Calculated properties

Crystal & Symmetry & Case & Theory & Calculated energy band gap [eV] \\
\hline
CaRhBi & Pnma & (001) surface, 15.9 Å film & HSE06 hybrid DFT & 0.00 \\
Y$_{3}$Ga$_{2}$SnGe & Cm & - & BEEF-vdW & 0.00 \\
Al$_{3}$N$_{2}$P & Cmc2$_{1}$ & - & MS2 & 2.95 \\
Ta$_{3}$Nb$_{2}$W$_{5}$ (110) & P2/m & 4.7 Å film & optPBE-vdW & 0.00 \\
ZrTiB$_{4}$ & P6/mmm & - & HSE06 hybrid DFT & 0.00 \\
Pt$_{2}$In$_{3}$ & - & (0001) slab, about 11 Å thick, with Sn for the outermost In & HSE06 hybrid DFT & 0.00 \\
CaYPt$_{2}$ (110) & Amm2 & 10.0 Å film & DFT (PBEsol) & 0.00 \\
Hf$_{3}$Si$_{2}$ (101) & P4/mbm & 6.4 Å film & HSE06 hybrid DFT & 0.00 \\